Compound	Space group	Method	Result
Sc5Co2Sb	I4/mcm	DFT-r2SCAN	Co–Co nearest-neighbor distance 2.27 Å; first-neighbor distance r(Sc–Co) 2.72 Å; first-neighbor distance r(Sc–Sb) 3.01 Å
Ca5TiSn4(BO3)10	P-1	DFT-r2SCAN	first-neighbor distance r(B–O) 1.37 Å; first-neighbor distance r(Ti–O) 1.96 Å; first-neighbor distance r(Sn–O) 2.05 Å; first-neighbor distance r(Ca–O) 2.35 Å
ScHfAu4	C2/m	DFT-r2SCAN	Au–Au nearest-neighbor distance 2.88 Å; first-neighbor distance r(Hf–Au) 2.88 Å; first-neighbor distance r(Sc–Au) 2.90 Å
BaCa3Cu	Pm-3m	DFT-r2SCAN	first-neighbor distance r(Ca–Cu) 2.92 Å; first-neighbor distance r(Ba–Ca) 4.13 Å
Sr2PdP2	C2/m	DFT-r2SCAN	P–P nearest-neighbor distance 2.23 Å; first-neighbor distance r(Pd–P) 2.37 Å; first-neighbor distance r(Sr–P) 3.09 Å
Sr2MgRh3Zn4	P-4m2	DFT-r2SCAN	first-neighbor distance r(Rh–Zn) 2.51 Å; first-neighbor distance r(Mg–Zn) 2.64 Å; first-neighbor distance r(Sr–Rh) 3.19 Å
Ta2O5	Cm	DFT-r2SCAN	first-neighbor distance r(Ta–O) 1.85 Å
La2CuGa	P4/mmm	DFT-r2SCAN	first-neighbor distance r(La–Cu) 3.19 Å; first-neighbor distance r(La–Ga) 3.24 Å
ZrTaNb2	P4/mmm	DFT-r2SCAN	first-neighbor distance r(Ta–Nb) 2.84 Å; first-neighbor distance r(Zr–Nb) 3.02 Å
KSr2PuBr8	P2/m	r2SCAN+rVV10	first-neighbor distance r(Pu–Br) 2.86 Å; first-neighbor distance r(Sr–Br) 2.98 Å; first-neighbor distance r(K–Br) 3.11 Å
ordered MoTe0.5Se1.5	Pm	r2SCAN+rVV10	first-neighbor distance r(Mo–Se) 2.49 Å; first-neighbor distance r(Mo–Te) 2.81 Å
Sn6Te3Se2S	C2/m	r2SCAN+rVV10	first-neighbor distance r(Sn–S) 2.94 Å; first-neighbor distance r(Sn–Se) 3.00 Å; first-neighbor distance r(Sn–Te) 3.13 Å